compound; system; functional; remark; log10 of the equilibrium fractional coverage by the intact molecule at 250 °C, ignoring reactions
a-HfO2 (6.7 OH/nm²); "tris(methylcyclopentadienyl)yttrium adsorbed on a full inhibitor layer of aniline (bound by aniline + OH* → C6H6N* + H2O; 4.2 per nm²), less one molecule per cell,, 1.19 nm² cell, gas at 10 Pa"; transition-state theory on rev-vdW-DF2//r2SCAN+rVV10; "not checked against measurements; one patch of a glass that a learned potential made; with estimated vibrations"; -7.1
bare (111) face of copper; "(cyclopentadienyl)trimethoxohafnium adsorbed on a full inhibitor layer of acetylacetone (enol) (bound by Hacac → C5H7O2* + ½ H2; 2.7 per nm²), 1.48 nm² cell, gas at 10 Pa"; transition-state theory on rev-vdW-DF2//r2SCAN+rVV10; "not checked against measurements; the inhibitors move aside, over an unknown barrier; with estimated vibrations"; -10.9
a-SiO2 (4.1 OH/nm²); "(cyclopentadienyl)tris(dimethylamido)hafnium adsorbed on a full inhibitor layer of (dimethylamino)dimethyl(octyl)silane (bound by SiMe2(nOct)(NMe2) + H* → SiC10H23* + C2H7N; 2.8 per nm²), 1.45 nm² cell, gas at 10 Pa"; transition-state theory on optB88-vdW//r2SCAN+rVV10; "not checked against measurements; one patch of a glass that a learned potential made; the slab has a lower form; with estimated vibrations"; -2.3
W(110), with half a layer of O in threefold hollows (2×1); RuO4 adsorbed, 1.13 nm² cell, gas at 10 Pa; transition-state theory on rev-vdW-DF2//r2SCAN+rVV10; "not checked against measurements; a bond of the adsorbed molecule is much longer than in the gas; includes a rearrangement of the surface"; 0.0